Calculated properties

Crystal, Symmetry, Functional, Result
Cs2HfI2Br4, I4/mmm, r2SCAN+rVV10, heat of formation -1.76 eV atom⁻¹
KAuO2, Pmmm, r2SCAN + SOC, spin-orbit-induced spin splitting in the valence band 0.00 meV; coefficient α of the SOC-induced valence-band spin splitting 0.00 eV Å; conduction-band spin splitting Δc 0.00 meV; conduction-band spin-splitting coefficient α 0.00 eV Å
CuC5NH3I4, P-1, r2SCAN + SOC, spin-orbit-induced spin splitting in the valence band 0.00 meV; coefficient α of the SOC-induced valence-band spin splitting 0.00 eV Å; conduction-band spin splitting Δc 0.00 meV; conduction-band spin-splitting coefficient α 0.00 eV Å
NH4GaBP2O8(OH), P21/c, r2SCAN, bandgap pressure coefficient αP 93.7 meV/GPa; theoretical ∂Eg/∂(ln V) -4.07 eV; theoretical change in the smallest direct energy gap per unit volumetric strain -3.98 eV; bulk modulus 43.4 GPa
ZrSnS2, P63/mmc, r2SCAN, colour parameter L* 66; color coordinate a* 9; CIELAB b* 0.00; chroma (C*ab) 9
Sc3Ag2Ga4, C2/m, r2SCAN, reflectivity at 450 nm 47 %; reflectivity at 550 nm 50 %; reflectivity at 633 nm 52 %; reflectivity at 650 nm 53 %
EuFe2B6, Immm, r2SCAN, Eu 5d projected DOS at the Fermi level (states/eV per Eu atom) 0.079; Eu 4f projected DOS at the Fermi level (states/eV per Eu atom) 0.62; Fe 3d projected DOS at the Fermi level (states/eV per Fe atom) 0.49; B 2p projected DOS at the Fermi level (states/eV per B atom) 0.087
Ga2AlTe3, C2/m, r2SCAN+rVV10, C11 30.0 GPa; C12 18.2 GPa; C13 11.5 GPa; C22 78.8 GPa; C23 8.6 GPa; C33 59.7 GPa
MnIn(BO3)2, P-1, r2SCAN+U, conduction-band effective mass 8.60 m_0
ordered Hf0.5Ti0.5Pd2Zn, P4/mmm, r2SCAN, wavelength of the reflectance dip 400 nm; reflectance at the local minimum of the reflection spectrum 39 %
Ca2Au3Ga, Fmmm, r2SCAN, average Bader charge of Ca 1.44 e; average Bader charge of Au -0.99 e; average Bader charge of Ga 0.07 e
Ni3Fe2V(PO4)6, R3, HSE06, max abs(m) in Fe atomic spheres 4.14 μB; max abs(m) in Ni atomic spheres 1.72 μB